Computed values

Calculations on SrSeHI (P63mc) with r2SCAN+rVV10 yield a CBM effective mass of 0.62 m_e. Calculations on Pb2BaCl6 (P-31m) with r2SCAN shifted to the HSE06 gap + spin-orbit coupling yield a refractive index extrapolated to infinite wavelength of 1.88, a high-frequency dielectric constant of 3.54, a refractive index at a wavelength of 589 nm of 1.94, a birefringence in the long-wavelength limit of 0.039, a Δn(589 nm) of 0.043 and an Abbe number (ν_d) of 20. Calculations on Sc2Y5La4 (C2/m) with DFT (r2SCAN) yield a C11 of 64.8 GPa, a C12 of 14.4 GPa, a C13 of 18.2 GPa, a C22 of 59.6 GPa, a C23 of 29.7 GPa and a C33 of 54.7 GPa. Calculations on Hg2KRb2Cl7 (I4/mmm) with r2SCAN+rVV10 yield a rubidium 4p occupation number per atom of 6.0, an occupied Rb 4p band center relative to the valence band maximum of -9.61 eV, a potassium 3p occupation number per atom of 6.0, an occupied K 3p band center relative to the valence band maximum of -12.54 eV, a mercury 5d occupation number per atom of 10 and an occupied Hg 5d band center relative to the valence band maximum of -5.73 eV. With DFT (r2SCAN), we obtain for Cu2SiSe3 (Imm2) a reflectance at a wavelength of 450 nm of 31 %, a reflectance at a wavelength of 550 nm of 31 %, a reflectance at a wavelength of 633 nm of 28 % and a reflectance at a wavelength of 650 nm of 27 %. Calculations on cesium titanium trichloride (CsTiCl3) (C2/m) with r2SCAN+U+rVV10 yield a C46 of 0.0 GPa. Calculations on TlAlS2 (C2/c) with r2SCAN+rVV10 shifted to the HSE06 gap yield a calculated absorption threshold measured from the band-gap energy of 0.63 eV, a threshold energy for direct absorption of 10 per micrometer of 3.72 eV, a direct absorption coefficient at 589 nm of 0.00 per μm and a maximum theoretical PV efficiency for a 0.5-micrometer-thick absorber (direct absorption only) of 2.8 %. With DFT (r2SCAN), we obtain for SrAl2Cm2O7 (I4/mmm) a convex hull distance ΔE_hull of 0.0 meV atom⁻¹, a cohesion energy of 6.46 eV atom⁻¹, a D_calc of 8.94 g/cm3, a net magnetisation of 0.00 μB per formula unit and a ΔH_f (incl. SOC) of -3.416 eV atom⁻¹. Calculations on Rh3Ir (Cmmm) with DFT (r2SCAN) yield a cell volume per atom of 13.8 Å³ per atom. With r2SCAN+rVV10, we obtain for LaPb2RbCl8 (Pmmm) an E(VB) − E(VB−1) of 0.09 eV. Calculations on cadmium telluride (CdTe) (Pmmn) with r2SCAN+rVV10 shifted to the HSE06 gap yield a calculated absorption threshold measured from the band-gap energy of 0.07 eV, a threshold energy for direct absorption of 10 per micrometer of 2.48 eV, a direct absorption coefficient at 589 nm of 4.1 per μm and a maximum theoretical PV efficiency for a 0.5-micrometer-thick absorber (direct absorption only) of 26.4 %. Calculations on K2Au2SnS4 (P-1) with r2SCAN+rVV10 yield a bulk modulus B of 23 GPa. With DFT (r2SCAN), we obtain for SrNa3B5O10 (P-1) a bulk modulus B of 56 GPa. With DFT (r2SCAN), we obtain for FeMnY (Imma) a density of states at the Fermi energy of 1.20 per eV per atom. With DFT (r2SCAN), we obtain for half-Heusler BiNiMg (F-43m) a plasma frequency of 5.77 eV, a v_F,rms of 7.31 ×10⁵ m/s and a λ × ρ_0 of 11.1 ×10⁻¹⁶ Ω m². With r2SCAN+rVV10, we obtain for NiTaCs2S4 (Fddd) a principal EFG component V_zz at the S site of 4.34 ×10²¹ V/m², a η_Q(S) of 0.16, a magnitude of the S quadrupole coupling constant of 7.28 MHz and a maximum sulfur nuclear quadrupole resonance (NQR) frequency of 3.65 MHz. With DFT (r2SCAN), we obtain for NiMgSc (I4mm) a heat of formation of -0.23 eV atom⁻¹. With r2SCAN+rVV10, we obtain for cadmium diarsenide (CdAs2) (P41212) a cell volume per atom of 27.0 Å³ per atom. Calculations on the 193Ir Mössbauer resonance in IrTa (P21/m) with DFT (r2SCAN) yield an Ir isomer shift relative to Ir metal of 1.14 mm/s. Calculations on RhPt2Zn5 (I4/mmm) with DFT (r2SCAN) yield a Bader partial charge averaged over Rh sites of -0.69 e, a Bader partial charge averaged over Pt sites of -0.67 e and a Bader partial charge averaged over Zn sites of 0.41 e. With r2SCAN+rVV10, we obtain for RbCs11O3 (Pmn21) (remark: metallic, and in good metals electrons carry most of the heat) a bulk/shear modulus ratio of 2.98, a longitudinal elastic wave velocity (v_l) of 1.19 km s⁻¹, a shear sound velocity of 0.57 km s⁻¹, a mean acoustic wave velocity of 0.64 km s⁻¹, a Debye temperature (Θ_D) of 47 K and an amorphous limit of the lattice thermal conductivity of 0.08 W/mK. With r2SCAN+rVV10, we obtain for PtEuBr6 (C2/c) a first-neighbor distance r(Pt–Br) of 2.48 Å and a first-neighbor distance r(Eu–Br) of 3.05 Å. Calculations on Sc2ZnIn5 (Amm2) with DFT (r2SCAN) yield a principal EFG component V_zz at the Zn site of -1.68 ×10²¹ V/m², a η_Q(Zn) of 0.78, a magnitude of the Zn quadrupole coupling constant of 4.96 MHz and a maximum zinc nuclear quadrupole resonance (NQR) frequency of 1.36 MHz. With hybrid DFT (HSE06), we obtain for Mn3Sb5O9I3 (P-1) a highest Mn on-site moment magnitude within atom-centered spheres of 4.17 Bohr magnetons. With DFT (r2SCAN), we obtain for TaGaPbO5 (C2/c) a convex hull distance ΔE_hull of 22 meV atom⁻¹, a cohesion energy of 5.84 eV atom⁻¹, a D_calc of 8.05 g/cm3 and a ΔH_f (incl. SOC) of -2.322 eV atom⁻¹. With DFT (r2SCAN), we obtain for Mg2NaK3F9 (P-3m1) a net spin moment of 0.07 μB/atom. With DFT (r2SCAN), we obtain for Ni3La4Ge (Pmm2) an unscreened Drude plasma energy of 2.31 eV, a minimum principal-axis bare plasma energy ħω_p,min of 1.83 eV, a lowest plasmon energy of 11.65 eV, a solar absorptance of an opaque sample of 44 %, a daylight transmittance of a 10 nm film of 22 % and a hyperbolic window width of 0.00 eV. With DFT (r2SCAN), we obtain for Ti2Zr2SbAs (I4mm) an ε′(633 nm) of 1.4 and an imaginary dielectric function ε_2(633 nm) of 19. Calculations on Ga2CuMg3Y3 (P-62m) with DFT (r2SCAN) yield an unscreened Drude plasma energy of 3.13 eV, a minimum principal-axis bare plasma energy ħω_p,min of 1.91 eV, a lowest plasmon energy of 12.90 eV, a plasmonic figure of merit −ε′/ε″ at 633 nm of 0.19, a solar absorptance of an opaque sample of 40 % and a daylight transmittance of a 10 nm film of 22 %. Calculations on Bi2PbRb2 (C2/m) with r2SCAN+rVV10 yield a rubidium 4p occupation number per atom of 6.0, an occupied Rb 4p band center relative to the valence band maximum of -12.26 eV, a lead 6s occupation number per atom of 1.8, an occupied Pb 6s band center relative to the valence band maximum of -8.27 eV, a lead 6p occupation number per atom of 2.4 and an occupied Pb 6p band center relative to the valence band maximum of -2.13 eV. With r2SCAN+rVV10, we obtain for Cs3CdIn3Br8 (R-3m) a principal EFG component V_zz at the In site of -2.69 ×10²¹ V/m², a η_Q(In) of 0.66, a magnitude of the In quadrupole coupling constant of 50.3 MHz and a maximum indium nuclear quadrupole resonance (NQR) frequency of 8.08 MHz. Calculations on BaCdP2O7 (P-1) with hybrid DFT (HSE06) yield a calculated direct gap E_g^dir of 5.79 eV and a calculated E_gap with SO coupling of 5.71 eV.